RuPd2In3 (space group P4/mmm) by DFT-r2SCAN → V/N 17.1 Å³ per atom
La₃Ga₃Ge (space group Imm2, orthorhombic) by DFT-r2SCAN → mean Bader basin volume V_Bader of La 26.1 Å³, mean Bader basin volume V_Bader of Ga 26.2 Å³, mean Bader basin volume V_Bader of Ge 26.1 Å³
Pb₂MnReO₆ (space group I4mm, tetragonal) by r2SCAN+U → lead 6s occupation number per atom 1.8, Pb 6s-band center vs. VBM (occupied states) -7.41 eV, lead 6p occupation number per atom 0.9, Pb 6p-band center vs. VBM (occupied states) -4.84 eV, manganese 3d occupation number per atom 5.1, Mn 3d-band center vs. VBM (occupied states) -3.49 eV
NbAlB (space group Cmcm) by DFT-r2SCAN → EFG tensor eigenvalue Vzz for Nb -5.05 ×10²¹ V/m², electric field gradient asymmetry η at the niobium nucleus 0.60, unsigned quadrupole coupling constant (QCC) of Nb 39.1 MHz, highest-frequency Nb NQR line 6.32 MHz, EFG tensor eigenvalue Vzz for Al -1.05 ×10²¹ V/m², electric field gradient asymmetry η at the aluminum nucleus 0.38